Simulation summary

| crystal | case | theory | remark | result |
|---|---|---|---|---|
| Si–O bond cleavage in SiF3-OSiF3 (a cluster model of SiO2) by HF together with H3O⁺ in aqueous solution | associative route in 1 M pre-associated etchant with 3 extra explicit solvent waters | PBE0-D3(BJ)/SMD//B3LYP-D4 | this method missed its lab check; in ωB97M-V/SMD it lies below a neighboring minimum, so is no barrier from that side | free energy of TS1 (Si–F formation with H transfer) relative to the isolated reactants at 25 °C 36.0 kJ/mol; ΔG(isolated reactants → Si–O cleavage TS4) at 25 °C 35.7 kJ/mol |
| aqueous oxidation of the Si-H bond of Si(SiH3)(CH3)(OH)-H (a cluster model of silicon with carbon) by HO2⁻ | extra explicit H2O: 3, etchant: 1 mol/L, reaction type: multistep oxidation | PBE0-D3(BJ)/SMD//B3LYP-D4 | this method missed its lab check; no saddle was found, so a constrained structure stands in for it | Gibbs free energy of the first transition state (Si-O bond formation) relative to the separated reactants at 25 °C 30.0 kJ/mol |
| aqueous reaction of HF with the Si model cluster SiH3-SiH3 that cleaves its Si–Si bond | associative pathway, 3 additional explicit waters, etchant concentration 1 mol/L | DLPNO-CCSD(T)/CBS//B3LYP-D4 plus ωB97M-V/SMD solvation | this method missed its lab check; in ωB97M-V/SMD it lies below a neighboring minimum, so is no barrier from that side | Gibbs activation energy ΔG‡ of TS1 measured from the separate reactants (2 H transfers with formation of the Si-F bond, 25 °C) 99.7 kJ/mol |
| Ge–H bond rupture by F⁻(aq) in the Ge model cluster GeH(GeH3)F–H | associative pathway, 3 additional explicit waters, etchant concentration 1 mol/L | ωB97M-V/SMD//B3LYP-D4 | this method missed its lab check; no saddle was found, so a constrained structure stands in for it; in ωB97M-V/SMD it lies below a neighboring minimum, so is no barrier from that side | Gibbs free energy of the first transition state (Ge-F bond formation) relative to the separated reactants at 25 °C 34.1 kJ/mol |